LDA predicts that tetragonal Zr2SrBaO6 (P4/mmm) ((001) in-plane biaxial strain of +3.6%, no out-of-plane cell relaxation) (remark: doubtful) has a hole conductivity effective mass (directional harmonic mean) of 1.299 m0. GGA-PBE gives Li2BiNbO6 (R3) (+2% biaxial strain in the (10-10) plane, other dimensions held) (remark: doubtful) a hole conductivity effective mass (directional harmonic mean) of 3.109 m0. GGA-PBEsol gives cubic TiZrSr2O6 (Fm-3m) ((111)-plane biaxial strain: +1%) (remark: doubtful) a hole conductivity effective mass (directional harmonic mean) of 1.229 m0. GGA-PBEsol predicts that rhombohedral Bi2LiKO6 (R3) (remark: doubtful) has a hole conductivity effective mass (directional harmonic mean) of 2.726 m0. GGA-PBEsol predicts that monoclinic HfZr2GeSi2N8 (Cm) has a hole conductivity effective mass (directional harmonic mean) of 0.968 m0. LDA gives orthorhombic AgSbO2 (Pmc2_1) a hole conductivity effective mass (directional harmonic mean) of 0.359 m0. GGA-PBE predicts that KBaHfBiO6 (F-43m) (at 12 GPa) (remark: doubtful) has a hole conductivity effective mass (directional harmonic mean) of 1.321 m0. r²SCAN gives monoclinic Si2CO6 (C2) a hole conductivity effective mass (directional harmonic mean) of 2.774 m0. GGA-PBE gives hexagonal ZnSe ((0001)-plane biaxial strain: +3%) a hole conductivity effective mass (directional harmonic mean) of 0.204 m0, an elastic strain energy of 13.72 meV atom⁻¹ and an avg. in-plane stress (+ = tension) of 3.131 GPa. In experiments on unstrained ZnSe (zincblende, F-43m), the hole mass is 0.6 m_e. r²SCAN gives cubic BiAgRb2Cl6 (Fm-3m) a hole conductivity effective mass (directional harmonic mean) of 0.420 m0. GLLB-SC predicts that cubic InK3F6 (Fm-3m) has a hole conductivity effective mass (directional harmonic mean) of 1.581 m0. GGA-PBEsol predicts that cubic TiBaO3 (+4.5% [001] uniaxial strain, lateral dimensions fixed) (remark: doubtful) has a hole conductivity effective mass (directional harmonic mean) of 1.172 m0. PBE+rVV10L predicts that orthorhombic PAsO4 (Pnma) ((001)-plane biaxial strain: -2.4%) has a hole conductivity effective mass (directional harmonic mean) of 2.384 m0. PBE+D3(BJ) gives trigonal GaAlIn2SSe3 (P3m1) ([1-100] axis strained uniaxially by -1.6%) a hole conductivity effective mass (directional harmonic mean) of 0.280 m0, an elastic strain energy of 1.505 meV atom⁻¹ and an axial stress under uniaxial loading (tensile positive) of -1.127 GPa. r²SCAN predicts that monoclinic InSc2Y3N6 (P2/m) has a hole conductivity effective mass (directional harmonic mean) of 0.432 m0. GGA-PBE predicts that trigonal Ga2YBN4 (P3m1) (at the lattice parameters of ScGa2BN4) has a hole conductivity effective mass (directional harmonic mean) of 0.650 m0.